compound, space group, functional, result
CaSO3, "P21/c, #14", r²SCAN, mean Bader charge (Ca) 1.66 e; mean Bader charge (S) 2.61 e; mean Bader charge (O) -1.42 e
La2PtGa, "P21/m, #11", r²SCAN, states at the Fermi level 0.78 per eV per atom